Calculated properties

formula & case & theory & remark & quadrupole coupling C_Q of ⁶⁷Zn [MHz] \\
\hline
amorphous InGaZnO$_{4}$ with a low mass density of 5.24 g cm⁻³ & Zn atom (bonded to 4 O; 2.54 Å from the defect) at interstitial H (charge -1; as a hydroxyl; nearest metals Zn at 2.4 Å, Zn at 2.5 Å, Zn at 2.6 Å, In at 3.1 Å and Ga at 3.3 Å) & HSE06 on r2SCAN geometries & such values missed their lab check; a learned potential made the glass; metals trap two of the electrons, and in HSE06 such forms are almost never as stable as charge +1; includes a lasting rearrangement of the glass & 31.0 \\